Computed values

crystal, case, method, remark, result
amorphous indium gallium zinc oxide with an atomic ratio of In:Ga:Zn = 5:1:6, "Zn atom (bonded to 4 O at 1.95 to 2.09 Å), defect-free, melt-quenched sample 1", r2SCAN with semicore states, such values missed their lab check; a learned potential made the glass, ⁶⁷Zn quadrupolar coupling constant C_Q 23.2 MHz
low-density a-InGaZnO4 model with ρ = 4.75 g·cm⁻³, "Zn atom (bonded to 4 O and 1 H; to 4 O without the defect; 2.13 Å from the defect) at interstitial H (charge -1; as H on metal; nearest metals Zn at 1.6 Å, In at 2.1 Å, Zn at 2.1 Å, Ga at 3.0 Å and In at 3.2 Å)", r2SCAN, such values missed their lab check; a learned potential made the glass; usually not the lowest form at this charge, ⁶⁷Zn quadrupolar coupling constant C_Q 41.7 MHz; η (EFG) 0.52
"indium zinc oxide (amorphous, 1 In per 1 Zn)", "Zn atom (bonded to 4 O; 2.87 Å from the defect) at interstitial H (charge +1; as a hydroxyl; nearest metals Zn at 2.3 Å, Zn at 2.5 Å, In at 2.6 Å, Zn at 2.9 Å and In at 2.9 Å)", LAK on r2SCAN geometries, such values missed their lab check; a learned potential made the glass, ⁶⁷Zn quadrupolar coupling constant C_Q -14.9 MHz
"gallium zinc oxide (amorphous, 2 Ga per 1 Zn)", "Zn atom (bonded to 4 O at 1.92 to 2.23 Å), defect-free, melt-quenched sample 1", r2SCAN with semicore states, such values missed their lab check; a learned potential made the glass, ⁶⁷Zn quadrupolar coupling constant C_Q 30.1 MHz
"indium zinc oxide (amorphous, 1 In per 3 Zn)", "Zn atom (bonded to 4 O; 3.67 Å from the defect) at interstitial H (charge -1; as H on metal; nearest metals Zn at 1.8 Å, Zn at 1.9 Å, In at 2.1 Å, Zn at 2.9 Å and Zn at 3.0 Å)", r2SCAN, such values missed their lab check; a learned potential made the glass; usually not the lowest form at this charge, ⁶⁷Zn quadrupolar coupling constant C_Q 20.4 MHz; η (EFG) 0.59
amorphous indium gallium zinc oxide with an atomic ratio of In:Ga:Zn = 1:1:2, "Zn atom (bonded to 4 O; 3.56 Å from the defect) at an O vacancy (charge +2; the missing O was bonded to 1 Ga and 2 Zn; nearest metals Zn at 2.4 Å, Zn at 2.5 Å, Ga at 3.0 Å, Zn at 3.6 Å and Zn at 3.6 Å)", r2SCAN, such values missed their lab check; a learned potential made the glass, ⁶⁷Zn quadrupolar coupling constant C_Q 24.8 MHz; η (EFG) 0.85
amorphous In-Zn oxide (In:Zn = 1:5), "Zn atom (bonded to 4 O; 3.21 Å from the defect) at interstitial H (charge -1; as a hydroxyl; nearest metals Zn at 2.3 Å, Zn at 2.3 Å, Zn at 2.6 Å, Zn at 2.7 Å and Zn at 2.9 Å)", r2SCAN, "such values missed their lab check; a learned potential made the glass; it may ionize in a larger cell; metals trap two of the electrons, and in HSE06 such forms are almost never as stable as charge +1", ⁶⁷Zn quadrupolar coupling constant C_Q 15.7 MHz; η (EFG) 0.59
amorphous indium gallium zinc oxide with an atomic ratio of In:Ga:Zn = 1:1:4, "Zn atom (bonded to 4 O; 3.35 Å from the defect) at an O vacancy holding one H (charge +1; as H on metal; the missing O was bonded to 1 In, 1 Ga and 1 Zn; nearest metals In at 1.8 Å, Zn at 2.5 Å, Ga at 2.6 Å, In at 3.2 Å and Zn at 3.4 Å)", LAK on r2SCAN geometries, "such values missed their lab check; a learned potential made the glass; the sign means little, as η is near 1", ⁶⁷Zn quadrupolar coupling constant C_Q -16.8 MHz